crystal & case & functional & remark & E(+2/+1) − E_V in terms of the 4H-SiC valence band edge [eV] \\
\hline
near-interface C interstitial in the nitrided SiO2/4H-SiC(11-20) stack & interface 2, 0.9 Å deep in a-SiO2, charge +2 bonded to 1 N, charge -2 bonded to 1 H + 1 O + 2 Si & TASK & one site in one model; one charge is only metastable; the same calculation in HSE06 missed its lab check & -0.39 \\